Simulation summary

tapiolite FeTa<sub>2</sub>O<sub>6</sub>, (1 0 0) surface plane, 7.2 Å thick film by r2SCAN (remark: doubtful: it includes the strain energy of another functional's geometry) → surface energy 1.23 J/m²